With HSE06, we obtain for PdAuIn2 (Fm-3m) (remark: doubtful: it includes the strain energy of another functional's geometry) a formation energy of -0.41 eV/atom. Calculations on In4Al2AsP5 (P3m1) with LDA (remark: doubtful: it includes the strain energy of another functional's geometry) yield a formation energy of -0.31 eV/atom. With PET-OMat-S (machine-learned potential), we obtain for Mg2NiAg3 (R-3m) a formation energy of -0.05 eV/atom. Calculations on BeCdGeO4 (I-4) with MS0 yield a formation energy of -1.99 eV/atom. With vdW-DF-cx, we obtain for Fe6Ir2RhAu3 (C2/m) (remark: doubtful: it includes the strain energy of another functional's geometry) a formation energy of 0.14 eV/atom. Calculations on NaZn2AlTe4 (I-42m) with HSE06 yield a formation energy of -0.68 eV/atom. With OFR2, we obtain for TaZr2MoP4 (Pmm2) a formation energy of -1.02 eV/atom. With r²SCAN, we obtain for Ba2FeInO6 (Fm-3m) (remark: not the ground state) a formation energy of -2.19 eV/atom. With RPA@r2SCAN, we obtain for VRh (P4/mmm) a formation energy of -0.39 eV/atom. With LDA, we obtain for HfPt2Au (I4/mmm) a formation energy of -0.92 eV/atom. Calculations on ScLiGa2 (R-3m) with MS2 (remark: doubtful: it includes the strain energy of another functional's geometry) yield a formation energy of -0.43 eV/atom. Calculations on SrCaLa2Rh (P4/mmm) with r2SCAN+SOC yield a formation energy of -0.32 eV/atom. Calculations on RbSrH2F (P4/mmm) with PET-MAD-S 1.6 (machine-learned potential) yield a formation energy of -1.51 eV/atom. Calculations on Ag3In2GaTe6 (C2) with SevenNet-0 (machine-learned potential) yield a formation energy of -0.31 eV/atom. With r²SCAN, we obtain for V2MoAl (Ama2) a formation energy of -0.23 eV/atom. Calculations on LiYAuTl (F-43m) with MACE-MPA-0 (machine-learned potential) yield a formation energy of -0.50 eV/atom.